Calculated properties

Ge (Fd-3m) with P on 3.12% of the Ge sites (1.4×10²¹ cm⁻³), periodic array of neutral dopants, at the undoped r2SCAN lattice, no spin-orbit coupling, conduction band edge taken at L
functional: TASK on r2SCAN geometries
remark: not checked against measurements
M_rms·V_cell for dopant scattering of electrons (q = 1.11 Å⁻¹, states 0.03 eV from Ec): 44 eV Å³

InGaZnO4 (R3m) with Si on 6.25% of the In sites (7.7×10²⁰ cm⁻³), crystal with Ga and Zn in separate layers, periodic array of neutral dopants, at the undoped r2SCAN lattice, no spin-orbit coupling
functional: LAK on r2SCAN geometries
remark: not checked against measurements
M_rms·V_cell for dopant scattering of electrons (q = 0.60 Å⁻¹, states 1.09 eV from Ec): 21 eV Å³